First-principles data

Within r2SCAN+rVV10, the reaction Ru(tmm)(CO)3 → Ru(tmm)(CO)2* + CO* (Ru(tmm)(CO)3 = tricarbonyl(trimethylenemethane)ruthenium) at a full inhibitor layer of aniline (bound by aniline → C6H6N* + ½ H2; 2.7 per nm²) on clean tungsten (110) surface (1.48 nm² surface unit cell) (remark: not checked against measurements) is found to have a transition-state energy (relative to the separated reactants) of -0.38 eV, an activation barrier (from the adsorbed state) of 0.34 eV, a shift of the transition-state energy by the inhibitor (inhibited less uninhibited surface, each at its best site) of 5.35 eV and a reaction energy (from the separated reactants to the adsorbed products) of -1.31 eV.
The reaction O-[C3H9Si]* + MoCl5 → O-MoCl4* + [C3H9Si]Cl at a full inhibitor layer of (dimethylamino)trimethylsilane (bound by SiMe3(NMe2) + H* → SiC3H9* + C2H7N; 3.1 per nm²), less one molecule per cell, on hydroxylated (-111) surface of monoclinic HfO2 with terminal and bridging OH coverages of 2.3 and 2.3 nm⁻², respectively (1.31 nm² surface unit cell) was studied in rev-vdW-DF2//r2SCAN+rVV10 (remark: not checked against measurements; other bonds change too; the reference layer relaxed to a lower form), where its transition-state energy (relative to the separated reactants) equals -0.23 eV, its activation barrier (from the adsorbed state) equals 0.73 eV, its reaction energy (from the separated reactants to the adsorbed products) equals -1.95 eV and its reaction energy (from the separated reactants to the separated products) equals -1.76 eV.
Within optB88-vdW//r2SCAN+rVV10, the reaction RuO4 → RuO3* + O* at a full inhibitor layer of butanoic acid (bound by nPrCOOH → C4H7O2* + ½ H2; 6.3 per nm²), less one molecule per cell, on bare Ru(0001) (1.57 nm² cell) (remark: not checked against measurements; the inhibitors move aside, over an unknown barrier; the top may be a constrained point on the way into the layer) is found to have a transition-state energy (relative to the separated reactants) of -0.19 eV and a shift of the transition-state energy by the inhibitor (inhibited less uninhibited surface, each at its best site) of 4.37 eV.
Within optB88-vdW//r2SCAN+rVV10, the reaction O-[C5H10F3Si]* + HfCl4 → O-HfCl3* + [C5H10F3Si]Cl at a full inhibitor layer of (dimethylamino)dimethyl(3,3,3-trifluoropropyl)silane (bound by SiMe2(C2H4CF3)(NMe2) + H* → SiC5H10F3* + C2H7N; 2.1 per nm²), less one molecule per cell, on amorphous SiO2 with 4.1 OH per nm² (1.45 nm² cell) (remark: not checked against measurements; one patch of a glass that a learned potential made; the slab has a lower form) is found to have a transition-state energy (relative to the separated reactants) of 0.25 eV, an activation barrier (from the adsorbed state) of 1.25 eV, a reaction energy (from the separated reactants to the adsorbed products) of -0.89 eV and a reaction energy (from the separated reactants to the separated products) of 0.02 eV.
The reaction Ru(EtCp)2 → Ru(EtCp)* + EtCp* (Ru(EtCp)2 = bis(ethylcyclopentadienyl)ruthenium) at a full inhibitor layer of aniline (bound by aniline → aniline*; 1.3 per nm²) on bare Ir(111) (1.59 nm² cell) was studied in optB88-vdW//r2SCAN+rVV10 (remark: not checked against measurements; from a constrained structure, not a true saddle; the top may be a constrained point on the way into the layer), where its transition-state energy (relative to the separated reactants) equals -0.55 eV and its shift of the transition-state energy by the inhibitor (inhibited less uninhibited surface, each at its best site) equals 1.39 eV.
The reaction [C4H12O3Si]* + Mo(CO)6 → [C4H12O3Si]Mo(CO)5* + CO at a full inhibitor layer of butyltrihydroxysilane (bound by Si(nBu)(OH)3 → SiC4H11O3* + ½ H2; 5.2 per nm²) on clean molybdenum (110) surface (1.54 nm² surface unit cell) was studied in optB88-vdW//r2SCAN+rVV10 (remark: not checked against measurements; from a constrained structure, not a true saddle; the reference layer relaxed to a lower form), where its transition-state energy (relative to the separated reactants) equals 4.38 eV and its activation barrier (from the adsorbed state) equals 4.91 eV.
The reaction [C6H6N]* + Ta(NtBu)(NMe2)3 → NMe2* + [C6H6N]Ta(NtBu)(NMe2)2 (Ta(NtBu)(NMe2)3 = (tert-butylimido)tris(dimethylamido)tantalum) at a full inhibitor layer of aniline (bound by aniline → C6H6N* + ½ H2; 5.4 per nm²) on clean copper (111) surface (1.48 nm² surface unit cell) was studied in r2SCAN+rVV10 (remark: not checked against measurements; a surface atom is drawn up, over an unknown barrier; an inhibitor lifts off the surface, over an unknown barrier; from a constrained structure, not a true saddle; the products lie above the transition state), where its transition-state energy (relative to the separated reactants) equals 1.40 eV.
Within r2SCAN+rVV10, the reaction Mo(CO)6 → Mo(CO)5* + CO* at a full inhibitor layer of acetylacetone (enol) (bound by Hacac → C5H7O2* + ½ H2; 3.4 per nm²), less one molecule per cell, on clean (100)-oriented TiN surface (1.78 nm² surface unit cell) (remark: not checked against measurements; the top may be a constrained point on the way into the layer) is found to have a transition-state energy (relative to the separated reactants) of -0.21 eV, an activation barrier (from the adsorbed state) of 0.22 eV and a shift of the transition-state energy by the inhibitor (inhibited less uninhibited surface, each at its best site) of 0.88 eV.